Simulation summary

Within transition-state theory on optB88-vdW//r2SCAN+rVV10, the reaction O-[C4H12NSi]* + Ru(EtCp)(NC4H4) → O-Ru(NC4H4)* + [C4H12NSi]EtCp (Ru(EtCp)(NC4H4) = (ethylcyclopentadienyl)(pyrrolyl)ruthenium) at a full inhibitor layer of bis(dimethylamino)dimethylsilane (bound by SiMe2(NMe2)2 + H* → SiC4H12N* + C2H7N; 2.1 per nm²), less one molecule per cell, on amorphous SiO2 with 4.1 OH/nm² (10 Pa gas pressure, 1.45 nm² cell) (remark: not checked against measurements; from a constrained structure, not a true saddle; one patch of a glass that a learned potential made; the final products' energy is unknown; the reference layer relaxed to a lower form; the slab has a lower form; with estimated vibrations) is found to have a log₁₀ of the net reaction rate per surface site (s⁻¹) at 150 °C, side reactions ignored of -46.7, a log₁₀ of the net reaction rate per surface site (s⁻¹) at 250 °C, side reactions ignored of -37.2 and a log₁₀ of the net reaction rate per surface site (s⁻¹) at 350 °C, side reactions ignored of -31.6.

The reaction AlMe3 → AlMe2* + Me* (AlMe3 = trimethylaluminium) at a full inhibitor layer of butanethiol (bound by BuSH → C4H9* + S* + ½ H2; 2.7 per nm²) on W (110), bare (10 Pa gas pressure, 1.48 nm² cell) was studied in transition-state theory on rev-vdW-DF2//r2SCAN+rVV10 (remark: not checked against measurements; from a constrained structure, not a true saddle; the inhibitors move aside, over an unknown barrier; the product can fall back, so it assumes a further step that takes 1 s; the top may be a constrained point on the way into the layer; with estimated vibrations), where its log₁₀ of the net reaction rate per surface site (s⁻¹) at 150 °C, side reactions ignored equals -5.0, its log₁₀ of the net reaction rate per surface site (s⁻¹) at 250 °C, side reactions ignored equals -6.9 and its log₁₀ of the net reaction rate per surface site (s⁻¹) at 350 °C, side reactions ignored equals -8.2.

Within transition-state theory on r2SCAN+rVV10, the reaction C4H12NOSi* + H2 → C4H13NOSi + H* at a full inhibitor layer of bis(dimethylamino)dimethylsilane (bound by SiMe2(NMe2)2 + H* → SiC4H12N* + C2H7N; 1.7 per nm²) on amorphous HfO2 with 6.7 OH/nm² (10 Pa gas pressure, 1.19 nm² cell) (remark: this method missed its lab check on layers' densities and losses; one patch of a glass that a learned potential made) is found to have a log₁₀ of the net reaction rate per surface site (s⁻¹) at 150 °C, side reactions ignored of -21.5, a log₁₀ of the net reaction rate per surface site (s⁻¹) at 250 °C, side reactions ignored of -15.7, a log₁₀ of the net reaction rate per surface site (s⁻¹) at 350 °C, side reactions ignored of -11.9 and a log₁₀ of the net reaction rate per surface site (s⁻¹) at 450 °C, side reactions ignored of -9.2.

The reaction Ru(chd)(CO)3 → Ru(chd)(CO)3* (between the inhibitors; Ru(chd)(CO)3 = tricarbonyl(1,3-cyclohexadiene)ruthenium) at a full inhibitor layer of (dimethylamino)trimethylsilane (bound by SiMe3(NMe2) → SiC5H14N* + ½ H2; 1.9 per nm²) on Ru (0001), bare (10 Pa gas pressure, 1.57 nm² cell) was studied in transition-state theory on optB88-vdW//r2SCAN+rVV10 (remark: not checked against measurements; from a constrained structure, not a true saddle; the inhibitors move aside, over an unknown barrier; the top may be a constrained point on the way into the layer; with estimated vibrations), where its log₁₀ of the net reaction rate per surface site (s⁻¹) at 150 °C, side reactions ignored equals 3.4, its log₁₀ of the net reaction rate per surface site (s⁻¹) at 250 °C, side reactions ignored equals 2.4 and its log₁₀ of the net reaction rate per surface site (s⁻¹) at 350 °C, side reactions ignored equals 1.7.

The reaction O-H* + MoCl5 → O-MoCl4* + HCl at a full inhibitor layer of acetic acid (bound by AcOH + OH* → C2H3O2* + H2O; 5.4 per nm²), less one molecule per cell, on amorphous Al2O3 with 7.2 OH/nm² (10 Pa gas pressure, 1.11 nm² cell) was studied in transition-state theory on HSE06-D3(BJ)//r2SCAN+rVV10 (remark: not checked against measurements; a surface atom is drawn up, over an unknown barrier; from a constrained structure, not a true saddle; one patch of a glass that a learned potential made; the reference layer relaxed to a lower form; the slab has a lower form; the top may be a constrained point on the way into the layer; with estimated vibrations), where its log₁₀ of the net reaction rate per surface site (s⁻¹) at 250 °C, side reactions ignored equals -14.5, its log₁₀ of the net reaction rate per surface site (s⁻¹) at 400 °C, side reactions ignored equals -11.8 and its log₁₀ of the net reaction rate per surface site (s⁻¹) at 550 °C, side reactions ignored equals -10.1.

The reaction N-H* + Ru(EtCp)2 → N-Ru(EtCp)* + EtCpH (Ru(EtCp)2 = bis(ethylcyclopentadienyl)ruthenium) at a full inhibitor layer of butyltrihydroxysilane (bound by Si(nBu)(OH)3 + NH2* → SiC4H11O3* + NH3; 3.4 per nm²), less one molecule per cell, on a-Si3N4 with an areal density of 4.3 per nm² for NH2 and 4.3 per nm² for NH (10 Pa gas pressure, 1.16 nm² cell) was studied in transition-state theory on HSE06-D3(BJ)//r2SCAN+rVV10 (remark: not checked against measurements; an unconfirmed saddle; its edge-sharing tetrahedra may be unusually reactive; one patch of a glass that a learned potential made; the reference layer relaxed to a lower form; the separated products may be too high; the slab has a lower form; with estimated vibrations), where its log₁₀ of the net reaction rate per surface site (s⁻¹) at 150 °C, side reactions ignored equals -32.1, its log₁₀ of the net reaction rate per surface site (s⁻¹) at 250 °C, side reactions ignored equals -26.0 and its log₁₀ of the net reaction rate per surface site (s⁻¹) at 350 °C, side reactions ignored equals -22.0.

Within transition-state theory on optB88-vdW//r2SCAN+rVV10, the reaction Ru(PhEt)(Et-chd) → Ru(PhEt)* + Et-chd* (Ru(PhEt)(Et-chd) = (1-ethyl-1,4-cyclohexadiene)(ethylbenzene)ruthenium) at a full inhibitor layer of pyridine (bound by pyridine → C5H4N* + ½ H2; 4.5 per nm²), less one molecule per cell, on bare TiN(100) surface (10 Pa gas pressure, 1.78 nm² cell) (remark: not checked against measurements; from a constrained structure, not a true saddle; its electronic state is in doubt; the final products' energy is unknown; with estimated vibrations) is found to have a log₁₀ of the net reaction rate per surface site (s⁻¹) at 150 °C, side reactions ignored of -44.1, a log₁₀ of the net reaction rate per surface site (s⁻¹) at 250 °C, side reactions ignored of -36.0 and a log₁₀ of the net reaction rate per surface site (s⁻¹) at 350 °C, side reactions ignored of -30.4.

Within transition-state theory on r2SCAN+rVV10, the reaction [O]* + Ru(tmm)(CO)3 → [O]Ru(tmm)(CO)2* + CO (Ru(tmm)(CO)3 = tricarbonyl(trimethylenemethane)ruthenium) at a full inhibitor layer of acetic acid (bound by AcOH → C2H3O* + O* + ½ H2; 3.9 per nm²) on Mo (110), bare (10 Pa gas pressure, 1.54 nm² cell) (remark: not checked against measurements; from a constrained structure, not a true saddle; the separated products may be too high; the top may be a constrained point on the way into the layer; with estimated vibrations) is found to have a log₁₀ of the net reaction rate per surface site (s⁻¹) at 150 °C, side reactions ignored of -12.3, a log₁₀ of the net reaction rate per surface site (s⁻¹) at 250 °C, side reactions ignored of -10.5 and a log₁₀ of the net reaction rate per surface site (s⁻¹) at 350 °C, side reactions ignored of -9.2.

The reaction [C4H9O3P]H* + RuO4 → [C4H9O3P]ORuO2(OH)* at a full inhibitor layer of butylphosphonic acid (bound by BuPO3H2 → PC4H10O3* + ½ H2; 5.4 per nm²) on Cu (111), bare (10 Pa gas pressure, 1.48 nm² cell) was studied in transition-state theory on r2SCAN+rVV10 (remark: not checked against measurements; the adsorbed precursor is ionized, so this holds only at about one per cell; with estimated vibrations), where its log₁₀ of the net reaction rate per surface site (s⁻¹) at 150 °C, side reactions ignored equals -5.9, its log₁₀ of the net reaction rate per surface site (s⁻¹) at 250 °C, side reactions ignored equals -4.7 and its log₁₀ of the net reaction rate per surface site (s⁻¹) at 350 °C, side reactions ignored equals -3.9.